Bi2SbTe4 (space group No. 74)
functional: r2SCAN+SOC
density of states within about 0.4 eV of the Fermi energy: 0.352 states/eV per atom

RuCuZn2 (space group No. 123)
functional: rMS-RPBEl
density of states within about 0.4 eV of the Fermi energy: 0.594 states/eV per atom

MgCuZn4O6 (space group No. 143)
functional: DFT-LDA
density of states within about 0.4 eV of the Fermi energy: 0.425 states/eV per atom
spin polarisation near the Fermi level: -56.04 %
largest local spin magnetic moment μ_spin: 0.554 μB

Sn3Hg3Se2Te4 (space group No. 12), 33% unlike-species pairs, C2/m ordering
functional: DFT (PBEsol)
density of states within about 0.4 eV of the Fermi energy: 0.399 states/eV per atom
relative energy vs. Cm ordering: 1.796 meV per atom

Ca2Cu6P5 (space group I4/mmm), -2.4% biaxial strain in the (001) plane
functional: DFT-LDA
density of states within about 0.4 eV of the Fermi energy: 0.223 states/eV per atom

ZnLa5S8 (space group I-4)
functional: r2SCAN+SOC
density of states within about 0.4 eV of the Fermi energy: 0.230 states/eV per atom

Co3Ni3Ge2Si4 (space group No. 6), under 16 GPa pressure
functional: DFT (PBEsol)
remark: doubtful: the average over energy may be far from the value at the Fermi level itself, and can even change the other way
density of states within about 0.4 eV of the Fermi energy: 0.464 states/eV per atom

Ba2Cu2BiAs (space group P-6m2), P-6m2 order with 0% unlike pairs
functional: r2SCAN meta-GGA
density of states within about 0.4 eV of the Fermi energy: 0.221 states/eV per atom

Zr4WGe3 (space group No. 140)
functional: DFT (PBEsol)
density of states within about 0.4 eV of the Fermi energy: 0.594 states/eV per atom

Cu2SiSe3 (space group No. 8), Cm ordering
functional: v2-sregTM
density of states within about 0.4 eV of the Fermi energy: 0.275 states/eV per atom

LaYRh2In4 (space group No. 12), under 1.5 GPa pressure
functional: optPBE-vdW
density of states within about 0.4 eV of the Fermi energy: 0.538 states/eV per atom

Fe3As2O8 (space group No. 2), -1% (001) biaxial strain
functional: DFT (PBEsol)
density of states within about 0.4 eV of the Fermi energy: 0.520 states/eV per atom
spin polarisation near the Fermi level: -97.89 %
largest local spin magnetic moment μ_spin: 3.421 μB
strain-induced change in total energy: 1.321 meV per atom
average in-plane stress (tensile positive): -1.688 GPa